DFT results

the aqueous conversion of [Sr(H3SiO4)(H2O)6]⁺ (distorted dodecahedral, singlet, ligand bound by 1 O and 1 OH, protonated at O ×2 and coordinated O) to [Sr(H3SiO4)(H2O)6]⁺ (pentagonal bipyramidal, singlet, ligand bound by 1 O, protonated at O ×3), ligand, in any protonation state: silicate by PBE0-D3(BJ)/SMD//B3LYP-D4 with no outer waters (remark: not checked against measurements) -> change in standard Gibbs free energy at 25 °C 4.1 kJ/mol
aqueous conversion of [Sr(NH3)(OH)(H2O)5]⁺ (pentagonal bipyramidal, singlet) to [Sr(NH3)(OH)(H2O)6]⁺ (dodecahedral, singlet), balancing H2O in the liquid state by ωB97M-V/SMD//B3LYP-D4 with no outer waters (remark: not checked against measurements) -> change in standard Gibbs free energy at 25 °C 2.7 kJ/mol
aqueous conversion of [TiO(C2H3O2)(H2O)4]⁺ (distorted pentagonal bipyramidal, singlet, ligand bound by 2 carboxyl O) to [Ti(C2H3O2)(OH)2(H2O)2]⁺ (octahedral, singlet, ligand bound by 2 carboxyl O), balanced by liquid water; ligand, in any protonation state: acetate by LC-ωPBE-D3(BJ)/SMD//B3LYP-D4 with no outer waters (remark: not checked against measurements) -> change in standard Gibbs free energy at 25 °C 1.3 kJ/mol
aqueous conversion of [FeF2(OH)(H2O)3] (distorted octahedral, sextet) to [FeF2(OH)(H2O)2] (trigonal bipyramidal, sextet), balancing H2O in the liquid state by LC-ωPBE-D3(BJ)/SMD//B3LYP-D4 with no outer waters (remark: not checked against measurements) -> change in standard Gibbs free energy at 25 °C -6.5 kJ/mol
aqueous conversion of [Ag(NH3)(H2O)3]⁺ (roughly tetrahedral, singlet) to [Ag(NH3)(H2O)2]⁺ (T-shaped, singlet), balancing H2O in the liquid state by ωB97M-V/SMD//B3LYP-D4 with no outer waters (remark: not checked against measurements) -> change in standard Gibbs free energy at 25 °C -6.7 kJ/mol
aqueous conversion of [Ca(NO3)(H2O)6]⁺ (distorted dodecahedral, singlet, ligand bound by 2 O) to [Ca(NO3)(H2O)5]⁺ (pentagonal bipyramidal, singlet, ligand bound by 2 O), balanced by liquid water; ligand, in any protonation state: nitrate by PBE0-D3(BJ)/SMD//B3LYP-D4 with no outer waters (remark: not checked against measurements) -> change in standard Gibbs free energy at 25 °C -6.5 kJ/mol
aqueous conversion of [Bi(C5H7O2)(H2O)6]²⁺ (square antiprismatic, singlet, ligand bound by 2 carbonyl O) to [Bi(C5H7O2)(H2O)3]²⁺ (square pyramidal, singlet, ligand bound by 2 carbonyl O), balanced by liquid water; ligand, in any protonation state: acetylacetonate by PBE0-D3(BJ)/SMD//B3LYP-D4 with no outer waters (remark: not checked against measurements) -> change in standard Gibbs free energy at 25 °C -3.2 kJ/mol
aqueous conversion of [Ni(C6H8N3O2)(H2O)3]⁺ (octahedral, triplet, ligand bound by 1 amine N, 1 carboxyl O and 1 ring N, protonated at ring N) to [Ni(C6H8N3O2)(H2O)2]⁺ (square pyramidal, triplet, ligand bound by 1 amine N, 1 carboxyl O and 1 ring N, protonated at ring N), balanced by liquid water; ligand, in any protonation state: L-histidinate by ωB97M-V/SMD//B3LYP-D4 with no outer waters (remark: not checked against measurements) -> change in standard Gibbs free energy at 25 °C 26.5 kJ/mol
aqueous conversion of [CeF2(H2O)6]⁺ (dodecahedral, doublet) to [CeF2(H2O)4]⁺ (octahedral, doublet), balancing H2O in the liquid state by LC-ωPBE-D3(BJ)/SMD//B3LYP-D4 with no outer waters (remark: not checked against measurements) -> change in standard Gibbs free energy at 25 °C -12.5 kJ/mol
aqueous conversion of [In(NO3)(H2O)5]²⁺ (octahedral, singlet, ligand bound by 1 O) to [In(NO3)(H2O)6]²⁺ (capped trigonal prismatic, singlet, ligand bound by 1 O), balanced by liquid water; ligand, in any protonation state: nitrate by LC-ωPBE-D3(BJ)/SMD//B3LYP-D4 with no outer waters (remark: not checked against measurements) -> change in standard Gibbs free energy at 25 °C 17.9 kJ/mol
aqueous conversion of [Cu(CH4N2S)(H2O)3]⁺ (distorted tetrahedral, singlet, ligand bound by 1 S) to [Cu(CH4N2S)(H2O)2]⁺ (T-shaped, singlet, ligand bound by 1 S), balanced by liquid water; ligand, in any protonation state: thiourea by LC-ωPBE-D3(BJ)/SMD//B3LYP-D4 with no outer waters (remark: not checked against measurements) -> change in standard Gibbs free energy at 25 °C -8.9 kJ/mol
aqueous conversion of [Cd(C2H8N2)(H2O)4]²⁺ (octahedral, singlet, ligand bound by 2 amine N) to [Cd(C2H8N2)(H2O)3]²⁺ (trigonal bipyramidal, singlet, ligand bound by 2 amine N), balanced by liquid water; ligand, in any protonation state: ethylenediamine by ωB97M-V/SMD//B3LYP-D4 with no outer waters (remark: not checked against measurements) -> change in standard Gibbs free energy at 25 °C 7.1 kJ/mol